{"formula": "In0.125Al0.875N/aluminum nitride (substrate: AlN(10−10))", "xc": "HSE06+SOC", "conduction band offset Ec(second layer) − Ec(first layer) [eV]": 0.790, "computed band gap of the first layer [eV]": 4.607, "computed band gap of the second layer [eV]": 5.635}
{"formula": "In0.6875Ga0.3125P/indium phosphide (substrate: InP(001))", "xc": "HSE06+SOC", "conduction band offset Ec(second layer) − Ec(first layer) [eV]": -0.075, "valence band offset Ev(first layer) − Ev(second layer) [eV]": 0.130, "computed band gap of the first layer [eV]": 1.329, "computed band gap of the second layer [eV]": 1.384}
{"formula": "AlAs0.3125Sb0.6875/Al0.8125Ga0.1875Sb on GaSb(110)", "xc": "HSE06+SOC", "conduction band offset Ec(second layer) − Ec(first layer) [eV]": 0.113, "valence band offset Ev(first layer) − Ev(second layer) [eV]": -0.215, "computed band gap of the first layer [eV]": 1.460, "computed band gap of the second layer [eV]": 1.359}
{"formula": "GaAs0.1875Sb0.8125/indium arsenide (substrate: GaSb(001))", "xc": "HSE06+SOC", "conduction band offset Ec(second layer) − Ec(first layer) [eV]": -0.632, "valence band offset Ev(first layer) − Ev(second layer) [eV]": 0.523, "computed band gap of the first layer [eV]": 0.371, "computed band gap of the second layer [eV]": 0.263}
{"formula": "indium phosphide/Zn0.5625Mg0.4375S0.4375Te0.5625 (substrate: InP(110))", "xc": "HSE06+SOC", "remark": "this method failed a lab check: barrier for electrons", "conduction band offset Ec(second layer) − Ec(first layer) [eV]": 0.708}
{"formula": "In0.125Ga0.875As/GaAs0.875Sb0.125 (substrate: GaAs0.875Sb0.125(110))", "xc": "HSE06+SOC", "conduction band offset Ec(second layer) − Ec(first layer) [eV]": 0.092, "valence band offset Ev(first layer) − Ev(second layer) [eV]": -0.143, "computed band gap of the first layer [eV]": 1.043, "computed band gap of the second layer [eV]": 0.992}
{"formula": "Zn0.4375Cd0.5625S/Zn0.5625Mg0.4375S0.5Se0.5 (substrate: GaAs(001))", "xc": "HSE06+SOC", "conduction band offset Ec(second layer) − Ec(first layer) [eV]": 0.676, "valence band offset Ev(first layer) − Ev(second layer) [eV]": -0.040, "computed band gap of the first layer [eV]": 2.510, "computed band gap of the second layer [eV]": 3.146}
{"formula": "β-AlGaO3/β-Al1.5In0.25Ga0.25O3 (substrate: β-Ga2O3(−201))", "xc": "a dielectric-dependent hybrid+SOC", "conduction band offset Ec(second layer) − Ec(first layer) [eV]": 0.199, "computed band gap of the first layer [eV]": 6.054, "computed band gap of the second layer [eV]": 6.254}